Computed values

When the gas-phase dissociation CoMe → Co + CH3 is calculated with r2SCAN-D4//ωB97X-D3(BJ) (remark: not checked against measurements; the double hybrid and the other functionals disagree), the BDE at 0 K is 2.36 eV.
When gaseous CH3C(CH3)NH (10 Pa in N2 carrier gas at 100 Pa) is calculated with unimolecular rate theory on PBE0-D3(BJ) (remark: the same calculation in ωB97M-V missed its lab check on main-group rates; faster routes may be missing), the log10 of an upper bound on the total one-step unimolecular decomposition rate in s⁻¹ at 100 °C is -32.0, the log10 of an upper bound on the total one-step unimolecular decomposition rate in s⁻¹ at 200 °C is -21.2, the log10 of an upper bound on the total one-step unimolecular decomposition rate in s⁻¹ at 300 °C is -14.2, the log10 of an upper bound on the total one-step unimolecular decomposition rate in s⁻¹ at 400 °C is -9.3 and the conservative (lower-bound) decomposition temperature, total one-step unimolecular rate of 0.01 s⁻¹ is 645 °C.
We ran B3LYP-D4/C-PCM on the second intermediate in the aqueous cleavage of the Si-N bond of Si(NHSiH3)3-NH2 (a cluster model of silicon nitride) by HO2⁻ (keeping its O-O bond) (3 further explicit waters, etchant at 1 mol/L, associative path; at this point: adduct) and found that its Si–N distance to the leaving group is 2.038 Å, its length of the new Si-O bond is 1.764 Å and its ∠(new ligand–central atom–leaving group) is 176 degrees.
We ran r2SCAN ΔSCF on an In atom (neighbours O at 2.12, 2.19, 2.19, 2.21 and 2.28 Å; H at 1.79 Å; nearest metal Ga at 2.96 Å; 1.79 Å from the defect) at interstitial H (charge -1; as H on metal; nearest metals In at 1.8 Å, In at 1.8 Å, Ga at 2.7 Å, Ga at 3.1 Å and In at 3.2 Å) in InGaZnO4 in the amorphous phase (remark: not checked against measurements; a learned potential made the glass; usually not the lowest form at this charge; without the cell's charged background, about 0.2 eV higher per unit of positive charge) and found that its In 3d core-level binding energy shift relative to the In average in the defect-free film is -0.33 eV.
When anatase TiO2 with 4 F for O and 1 Ti vacancy in 16 formula units (lowest arrangement found, stress-free, space group C2) is calculated with DFT (LDA) (remark: not checked against measurements), the calculated bandgap is 2.13 eV.
We ran ωB97X-D3(BJ) on gaseous InMe2(OSiMe3) (name: dimethyl(trimethylsiloxo)indium) and found that its In Hirshfeld charge is 0.68 e, its net Hirshfeld charge of each methyl (CH3) ligand is -0.15 e and its Hirshfeld charge on the trimethylsiloxo ligand is -0.37 e.
When the initial uptake of MoO2Br2 after the inhibitor (dimethylamino)trimethylsilane (100 Pa; a full layer wherever it stays) on pristine Mo(110) compared with an amorphous Si3N4 surface carrying 4.3 NH2 and 4.3 NH groups per nm² (precursor pressure of 10 Pa) is calculated with transition-state theory on optB88-vdW//r2SCAN+rVV10 (no better than guessing on published processes) (remark: r2SCAN+rVV10 missed its lab check on sticking probabilities; first steps on ideal surfaces, not a film's selectivity; one patch of a glass that a learned potential made; the slab has a lower form; this approach missed its lab check on selectivity; uptake on Mo(110) may be too high), the log10 of the relative uptake rate on Mo(110) versus Si3N4 at 250 °C is 0.0, the log10 of the relative uptake rate on Mo(110) versus Si3N4 at 400 °C is 0.0 and the log10 of the relative uptake rate on Mo(110) versus Si3N4 at 550 °C is 0.1.
When the reaction RhCl(PF3)2* + Zn* → Rh(PF3)2* + ZnCl* on the Rh(111) surface is calculated with rev-vdW-DF2 (remark: the saddle is only one stage's, and another may be higher; DFT didn't follow the whole path), the Rh-Cl separation at the saddle point for the dissociating bond is 2.53 Å, the TS Cl···Zn distance (bond formation) is 3.49 Å, the magnitude of the imaginary frequency at the transition state in the rigid-slab approximation is 48 cm-1, the net charge on the adsorbate at the saddle point (Bader partitioning) is 0.01 e and the zero-point energy contribution to the forward activation barrier is 0.00 eV.
When the Cl-loss channel forming NbF2Cl2⁻ in DEA to gaseous NbF2Cl3 is calculated with B2GP-PLYP-D3(BJ)//ωB97X-D3(BJ) (remark: not checked against measurements; a ground state's spin is unsure), the thermochemical reaction threshold ΔE(0 K) is 1.42 eV.
When rutile TiO2 with 2 Al_Ti and 1 V_O per 16-f.u. cell ((110) epilayer, +2% biaxial strain, most stable atomic arrangement identified, sp. gr. Cm, ideal rutile crystal axes chosen so that a ≤ b) is calculated with DFT (LDA) (remark: not checked against measurements; the rutile cell can't hold a distortion that may lower it; for one orientation of the dopants), the lattice parameter a is 4.556 Å, the b-axis length is 4.556 Å, the lattice parameter c is 2.971 Å, the V per formula unit is 30.83 Å³ and the largest deviation of α, β or γ from 90° is 0.7 degrees.
We ran DFT-HSE06 on near-interface regular Si-Si bond in Si4O5N2 on Si(001) (0.1 Å into the amorphous Si4O5N2 from interface 2, total charge 0, reaction: Si-Si + HF → Si-F + H-Si) (remark: one path at one site in one model; not checked against measurements) and found that its energy of the transition state with respect to the neutral site plus free HF is 1.89 eV and its final-state energy on the reaction path, measured from the unreacted neutral site and isolated HF is 0.77 eV.
We ran RPBE on the exchange of a solute Co atom with a neighboring Ir vacancy in Ir (Fm-3m) (migration path of 2.72 Å, initial-to-final site vector (0, 0.5, 0.5) in crystal coordinates) (remark: not checked against measurements; the saddle point is unconfirmed) and found that its migration barrier is 1.36 eV.
When a Re dopant on a Si site in β-Si3N4 (N↑ − N↓ equivalent to 0 μB at q = -1 and 1 μB at q = -2, higher-lying local minimum at q = -2) is calculated with DD-r2SCAN (remark: one charge is never the lowest (negative U); such values missed their lab check), the full width at half maximum of the emission band at 0 K for hole capture at charge -2 is 0.51 eV.
We ran ωB97M-V/SMD//B3LYP-D4 on the second activated complex formed as F⁻ breaks the Si–O bond of SiF3-OSiF3 (a cluster mimicking SiO2) in aqueous solution (3 further explicit waters, etchant at 1 mol/L, associative path; at this point: Si-O forms) and found that its WBI(Si–O_leaving) is 0.60, its charge of the central Si in Knizia's intrinsic atomic orbital scheme is 2.06 e, its partial charge on the leaving oxygen from intrinsic atomic orbital analysis is -1.02 e and its Wiberg bond index of the forming Si–O bond is 0.04.
When the Mn_Al–Mn_Al defect pair in Al (Fm-3m) (108-site supercell, 2.86 Å apart, on lattice sites 2.82 Å apart, sharing 4 host neighbours, parallel moments) is calculated with DFT-r2SCAN, the change in relaxation volume upon pair formation is 0.8 Å³, the maximum host-atom displacement is 0.10 Å, the q_Bader(Mn) is -0.34 e, the minimum Mn-Al distance is 2.75 Å and the displacement of Mn from the ideal lattice site is 0.02 Å.
We ran PBE0-D3(BJ) on the gas-phase reaction [GaCl2(SMe)]2 → 2 GaCl2(SMe) (remark: not checked against measurements) and found that its heat of dissociation at 298 K is 164.9 kJ mol⁻¹ and its ΔS of reaction at T = 298 K and p = 1 bar is 207 J/(mol K).
When the gas-phase dissociation NbEtCl4⁺ → NbCl4 + C2H5⁺ is calculated with ωB97M-V//ωB97X-D3(BJ) (remark: not checked against measurements), the dissociation energy (T = 0 K) is 0.74 eV.
When an O atom (bonded to 4 In; 3.45 Å from the defect) at interstitial H (charge +1; as a hydroxyl; nearest metals Zn at 2.6 Å, Ga at 2.7 Å, Zn at 2.8 Å, Zn at 2.8 Å and In at 2.9 Å) in a-In–Ga–Zn–O with cation ratio In:Ga:Zn = 5:1:6 is calculated with LAK on r2SCAN geometries (remark: such values missed their lab check; a learned potential made the glass), the ¹⁷O quadrupolar coupling constant C_Q is -1.38 MHz.
When gaseous CH3CH2OH is calculated with ωB97X-D3(BJ), the total dipole moment is 1.66 D.
When bis(tert-butylimido)bis(dimethylamido)molybdenum adsorbed on a full inhibitor layer of butanal (bound by butanal → C4H7O* + ½ H2; 4.0 per nm²) on W (110), bare (lateral cell area: 1.48 nm²) is calculated with r2SCAN+rVV10, the closest-contact distance r_min from adsorbate H to inhibitor H is 2.11 Å, the Mo height of the precursor above the pristine layer's top heavy atom is 3.0 Å and the net Bader charge of the adsorbed molecule is 0.03 e.
We ran CCSD(T)//PBE0-D3(BJ) on the gas-phase reaction AlCl2(NEt2) → AlCl2 + NEt2 (remark: not checked against measurements) and found that its bond dissociation enthalpy at 298 K is 391.7 kJ mol⁻¹.
When the superlattice intrinsic stacking fault on (111) in Cu3Au (Pm-3m) (with a shift of 1/3[-1-12], under 3% tensile strain along the plane's normal, counting the work against that constant stress) is calculated with DFT-r2SCAN (remark: this method missed its lab check), the planar fault energy is 38.4 mJ/m².
When a Pd dopant on a Hf site in monoclinic HfO2 (P21/c) (overall spin moment 0 μB when the defect charge is 0, 1 μB when it is -1) is calculated with DD-r2SCAN (remark: the host also self-traps holes; such values missed their lab check), the full width at half maximum of the emission band at 0 K for hole capture at charge -1 is 0.56 eV.
When the substitutional Ag-F pair (both on Cu sites) in Cu (Fm-3m) (108-site supercell, 2.82 Å apart, on lattice sites 2.53 Å apart, sharing no host neighbours) is calculated with PBEsol on rescaled r2SCAN geometries (remark: the same calculation in r2SCAN missed its lab check on indium's pairs in Cu and Ag), the Eb (positive if bound) is 0.150 eV.